Simulation summary

Q: What does r2SCAN give for RuAg2Zn5 (I4/mmm)?
A: The EFG V_zz (Ru) is -0.52 ×10²¹ V/m², the EFG asymmetry parameter η at the Ru site is 0.00, the unsigned quadrupole coupling constant (QCC) of Ru is 5.82 MHz, the highest nuclear quadrupole resonance frequency of ruthenium is 1.75 MHz, the EFG V_zz (Ag) is 3.19 ×10²¹ V/m² and the EFG asymmetry parameter η at the Ag site is 0.00.

Task: estimate the r2SCAN result for W3Mo8 (C2/m) (remark: metallic, and in good metals electrons carry most of the heat).
Answer: B/G ratio 2.11, v_l 6.06 km s⁻¹, transverse sound velocity 3.27 km s⁻¹, Debye sound velocity v_D 3.65 km s⁻¹, Debye temperature T_D 434 K and lower limit of lattice thermal conductivity 1.1 W/m·K

Q: What does r²SCAN shifted to the HSE06 gap + SOC give for Li2PdI6 (P-31m)?
A: The long-wavelength limit of the optical refractive index n_∞ is 3.01, the ε_∞ is 9.07, the refractive index n (λ = 589 nm) is 2.68, the birefringence in the long-wavelength limit is 0.328, the optical anisotropy Δn (589 nm) is 0.114 and the photon energy at which the direct absorption coefficient reaches 1 μm⁻¹ is 0.89 eV.

Task: estimate the r2SCAN result for Sc10Ge3Sb3 (P-62m).
Answer: unscreened intraband plasma energy 2.16 eV, unscreened plasma energy (minimum over polarisation directions) 2.09 eV, lowest plasmon excitation energy 15.62 eV, total solar absorptance of an opaque surface 53 %, T_vis of a 10 nm film 28 % and hyperbolic bandwidth 0.00 eV

Q: What does r2SCAN give for GeNb(PO4)3 (R3c)?
A: The density-of-states mass of conduction electrons is 7.8 m₀, the effective density of states in the conduction band at room temperature is 5.5e+20 cm⁻³, the energy difference between the first and second conduction bands is 0.04 eV, the effective mass of holes is 3.4 m₀, the m_h* (DOS) is 3.0 m₀ and the effective density of states at the valence band edge at room temperature is 1.3e+20 cm⁻³.

Q: What does r2SCAN give for AgCu3F7 (P-1)?
A: The shear modulus is 21.4 GPa, the modulus of elasticity is 55.8 GPa, the Poisson coefficient is 0.30, the ρ_calc is 5.14 g/cc, the bulk modulus B is 35.0 GPa and the universal elastic anisotropy index is 2.8.

Q: What does r2SCAN give for Mn2FePt (I-4m2)?
A: The 400–700 nm absorption cross section per volume of a sphere in water in the small-particle limit is 10 μm²/μm³ and the 700–1350 nm absorption cross section per volume of a sphere in water in the small-particle limit is 4.9 μm²/μm³.

Q: What does r2SCAN give for Pr2O2Se (P-3m1)?
A: The n(Pr 5d) per atom summed over filled states is 1.4, the centre of gravity of the occupied Pr 5d states with respect to the top of the valence band is -2.86 eV, the n(O 2p) per atom summed over filled states is 4.9, the centre of gravity of the occupied O 2p states with respect to the top of the valence band is -2.70 eV, the n(Se 4p) per atom summed over filled states is 4.8 and the centre of gravity of the occupied Se 4p states with respect to the top of the valence band is -1.40 eV.

Task: estimate the r2SCAN result for Ba5Ga2Ge7 (C2/m).
Answer: average net Bader charge per Ba atom 1.22 e, average net Bader charge per Ga atom -0.16 e and average net Bader charge per Ge atom -0.83 e

Q: What does r²SCAN+rVV10 give for anti-K2NiF4-type K4OBr2?
A: The mean Bader atomic volume of potassium is 22.1 Å3, the mean Bader atomic volume of oxygen is 19.6 Å3 and the mean Bader atomic volume of bromine is 49.5 Å3.

Task: estimate the r2SCAN result for TiVS3 (R-3).
Answer: separation of the two highest valence bands in the VBM spin channel 0.18 eV

Q: What does r2SCAN give for YMg4Pd2 (P42/mnm)?
A: The Im ε_inter at ħω = 0.5 eV is 120, the Im ε_inter at ħω = 0.75 eV is 58, the Im ε_inter at ħω = 1 eV is 35, the Im ε_inter at ħω = 1.25 eV is 24, the Im ε_inter at ħω = 1.5 eV is 18 and the Im ε_inter at ħω = 2 eV is 11.

Q: What does r²SCAN+rVV10 give for vacancy-ordered double perovskite cesium chloroplatinate?
A: The dE_g/dP is -109 meV/GPa, the calculated V(dE_g/dV) is 1.76 eV, the calculated volume deformation potential of the minimum direct band gap is 1.76 eV and the bulk modulus B is 16.1 GPa.

Q: What does r2SCAN give for NbMn2 (P63/mmc)?
A: The V/N is 14.7 Å3/atom.

Q: What does r2SCAN give for KSbBr2F4 (P42/m)?
A: The average net Bader charge per K atom is 0.91 e, the average net Bader charge per Sb atom is 2.92 e, the average net Bader charge per Br atom is -0.45 e and the average net Bader charge per F atom is -0.73 e.

Task: estimate the r²SCAN+rVV10 result for Cs2K2HgSb2 (R-3m).
Answer: V/N 48.8 Å3/atom